First-principles data

According to DFT-r2SCAN, Na4CuCl5 (C2/m) has a position of the hole polaron level relative to the valence band edge of 1.78 eV and an E_ST(h⁺) of 0.97 eV.

According to DFT-r2SCAN, ordered Ba0.75Sr0.25TiO3 (I4mm) has a position of the hole polaron level relative to the valence band edge of 0.86 eV and an E_ST(h⁺) of 0.24 eV.

According to DFT-r2SCAN, CsC6O3NH4 (P2_1/c) has a position of the hole polaron level relative to the valence band edge of 1.72 eV and an E_ST(h⁺) of 0.57 eV.

At the DFT-r2SCAN level, RbKHfO2(O2) (Pca2_1) shows a position of the hole polaron level relative to the valence band edge of 2.90 eV, an E_ST(h⁺) of 1.43 eV and an O-centered hole polaron level depth of 2.90 eV.

According to DFT-r2SCAN, RbNaGe2O5 (P2_1/c) has a position of the hole polaron level relative to the valence band edge of 2.25 eV and an E_ST(h⁺) of 1.00 eV.

According to DFT-r2SCAN, Na3Bi(BO3)2 (P2_1/c) has a position of the hole polaron level relative to the valence band edge of 2.62 eV and an E_ST(h⁺) of 0.96 eV.

According to DFT-r2SCAN, Sr2HfO4 (P4_2/ncm) has a position of the hole polaron level relative to the valence band edge of 1.90 eV and an E_ST(h⁺) of 0.74 eV.

According to DFT-r2SCAN, Sr3Sn2O7 (Cmcm) has a position of the hole polaron level relative to the valence band edge of 1.73 eV and an E_ST(h⁺) of 0.64 eV.

At the DFT-r2SCAN level, ScSbO3 (Pnma) shows a position of the hole polaron level relative to the valence band edge of 1.17 eV and an E_ST(h⁺) of 0.39 eV.

At the r2SCAN+rVV10 level, B7O2N5F2 (P2_1/m) shows a position of the hole polaron level relative to the valence band edge of 0.46 eV and an E_ST(h⁺) of 0.01 eV.